DFT results

bare TiN(100), N atom (in C6H18N3Zr; bonded to 2 C and Zr, and to Ti of the surface; one of 2 alike) of the adsorbed product of the step Zr(NMe2)4 → Zr(NMe2)3* + NMe2*, coverage 0.86 per nm² / r²SCAN on r²SCAN+rVV10 geometries (remark: the program warned about the relaxation's electronic state; the product may have lower forms; the hole is probably overscreened in this small cell) / final-state Bader charge of N, including the core-hole charge: -1.23 e / increase in the adsorbate's Bader electron population with the core hole (an overestimate of the charge transfer): 0.67
beta-silicon nitride, Mg–Mg defect pair (Mg$_\text{Si}$–Mg$_\text{Si}$), charge -2, atom: N with 2 Si at 1.62 to 1.65 Å and 1 Mg at 1.93 Å, 1.9 Å from the defect / DFT (r2SCAN) / ground-state Bader charge of N: -2.28 e / Δq$_{Bader}$(N) relative to the pristine bulk: 0.03 e
amorphous InGaZnO$_{4}$ with 6.9 OH groups/nm², N atom (in C7H12NOZr; bonded to 2 C and Zr, and to Ga of the surface) of the adsorbed product of the step O-Zr(C5H5)(NMe2)2* + H2O → O-Zr(C5H5)(NMe2)(OH)* + HNMe2 (earlier: ZrCp(NMe2)3 binds at O-H and loses NMe2 as HNMe2), coverage 0.86 × 10¹⁴ cm⁻² / r²SCAN on r²SCAN+rVV10 geometries (remark: one small patch, and a learned potential made the glass; the surface is metastable, as it has a lower form; the product may have lower forms) / Bader charge on N in the ground state: -1.27 e / final-state Bader charge of N, including the core-hole charge: -1.20 e / increase in the adsorbate's Bader electron population with the core hole (an overestimate of the charge transfer): 0.27
4H-silicon carbide, N–Al defect pair (N$_\text{C}$–Al$_\text{Si}$), 4H polytype, charge 0, on the Si site with 4 C at 1.88 to 1.89 Å and the C site with 4 Si at 1.88 to 1.90 Å, atom: N with 3 Si at 1.86 to 1.87 Å and 1 Al at 2.00 Å, part of the defect / DFT (r2SCAN) / ground-state Bader charge of N: -2.33 e
α-cristobalite SiO$_{2}$(101) surface with 4.9 single silanol groups per nm², N atom (in C10H24N3O3W; bonded to 2 C and W) of the adsorbed product of the step O-W(NtBu)2(NMe2)* + O3 → O-W(NtBu)2(NMeCH2-OOOH)* (earlier: W(NtBu)2(NMe2)2 binds at O-H and loses NMe2 as HNMe2), coverage 0.61 × 10¹⁴ cm⁻² / r²SCAN on r²SCAN+rVV10 geometries (remark: the product may have lower forms) / Bader charge on N in the ground state: -1.25 e / final-state Bader charge of N, including the core-hole charge: -1.18 e / increase in the adsorbate's Bader electron population with the core hole (an overestimate of the charge transfer): 0.13
wurtzite aluminum nitride [P6$_{3}$mc, No. 186], vacancy–Sc defect pair (V$_\text{N}$–Sc$_\text{Al}$), charge +1, atom: N with 3 Al at 1.87 to 1.88 Å and 1 Sc at 2.02 Å, 2.0 Å from the defect / DFT (r2SCAN) (remark: leaves out electrons in basins with no nucleus) / ground-state Bader charge of N: -2.23 e / Δq$_{Bader}$(N) relative to the pristine bulk: 0.17 e
NH$_{2}$/H-terminated Si(100)-(2×1) (one of each per dimer, all NH$_{2}$ on the same side of the dimer row), surface N atom (bonded to 2 H and Si, and to Si of the adsorbate; 0.1 Å above the adsorbate-free surface's top heavy atom) beside intact adsorbed SiF4, coverage 0.85 × 10¹⁴ cm⁻² / r²SCAN on r²SCAN+rVV10 geometries / Bader charge on N in the ground state: -1.66 e / final-state Bader charge of N, including the core-hole charge: -1.47 e
bare cubic TaN(100), distorted, N atom (bonded to 2 C and Si) of intact adsorbed SiH3(NiPr2), coverage 0.65 per nm² / r²SCAN on r²SCAN+rVV10 geometries (remark: the thin slab distorts; the surface is metastable, as it has a lower form; at best metastable, as a reacted form is lower; the hole is probably overscreened in this small cell) / final-state Bader charge of N, including the core-hole charge: -1.32 e / increase in the adsorbate's Bader electron population with the core hole (an overestimate of the charge transfer): 0.44
pristine GaN(10$\bar{1}$0), surface N atom (bonded to 3 Ga, and to B of the adsorbate; level with the adsorbate-free surface's top heavy atom) beside intact adsorbed BF3, coverage 1.01 × 10¹⁴ cm⁻² / r²SCAN on r²SCAN+rVV10 geometries (remark: partly dissociated, with a bond stretched by over 18%) / Bader charge on N in the ground state: -1.74 e / final-state Bader charge of N, including the core-hole charge: -1.43 e
clean ($\bar{1}$11) face of HfO$_{2}$ in the monoclinic phase, N atom (in C8H24N4Ta; bonded to 2 C and Ta; N-C 1.46 Å, N-Ta 1.99 Å) of the adsorbed product of the step Ta(NMe2)5 → Ta(NMe2)4* + NMe2*, coverage 0.76 × 10¹⁴ cm⁻² / r²SCAN on r²SCAN+rVV10 geometries (remark: the product may have lower forms) / Bader charge on N in the ground state: -1.26 e / final-state Bader charge of N, including the core-hole charge: -1.18 e / increase in the adsorbate's Bader electron population with the core hole (an overestimate of the charge transfer): 0.25
clean (100) surface of copper, N atom (in H8NSi3; bonded to 3 Si, and to Cu of the surface) of reacted trisilylamine (split into H8NSi3 (on Cu) and H (on Cu)), coverage 0.99 × 10¹⁴ cm⁻² / r²SCAN on r²SCAN+rVV10 geometries (remark: other products may be lower) / Bader charge on N in the ground state: -2.26 e / final-state Bader charge of N, including the core-hole charge: -1.75 e / increase in the adsorbate's Bader electron population with the core hole (an overestimate of the charge transfer): 0.69